DFT results

[rVV10] Ga2Al2Te3S3 in Cm (remark: without LO-TO splitting): highest optical phonon frequency at Γ = 347 cm⁻¹
[PBEsol] Ba3InO in Pm-3m (remark: without LO-TO splitting): highest optical phonon frequency at Γ = 145 cm⁻¹